First-principles data

* bare Ni(111), ordered monolayer of the carboxylic acid C12H25NO2 (R-COOH → RCOO* + ½ H2, R = 11-aminoundecyl), 5.5 molecules per nm², 2 per cell: BEEF-vdW on rev-vdW-DF2 geometries (remark: not checked against measurements; uncertain by about 0.2 μB) spin moment change Δm_s of the FM slab on coating 0.2 μB per molecule